Rh2Zr4B11 [R-3m] by r2SCAN meta-GGA → density 6.75 g/cc, energy above the convex hull of competing phases 83 meV/atom, cohesive energy per atom 6.75 eV atom⁻¹, total density of states (TDOS) at E_F 0.16 per eV per atom